crystal  space group  method  density of states within about 0.2 eV of the Fermi energy [states/eV per atom]  avg. Fermi velocity v_F [10⁵ m/s]
hexagonal N2TaW  P-6m2, hexagonal  AM05  0.398  5.841